Computed values

Within r2SCAN, Ag<sub>2</sub>Zn<sub>2</sub>O<sub>5</sub> [C2, No. 5] is found to have a volume of 13 Å³ per atom.